Computed values

An O atom (bonded to C, and to Hf of the surface; accepting an H bond from N) of intact adsorbed HCOOH on aminated monoclinic HfO2(001) with 3.8 × 10¹⁴ cm⁻² bridging NH2 and 3.8 × 10¹⁴ cm⁻² bridging OH (adsorption density 0.95 nm⁻²) was studied in r2SCAN ΔSCF on r2SCAN+rVV10 geometries (remark: not checked against measurements; the surface is metastable, as it has a lower form; at best metastable, as a reacted form is lower), where its initial-state contribution to the O 1s core-level shift relative to O bonded to C in gas-phase HCOOH equals 0.69 eV.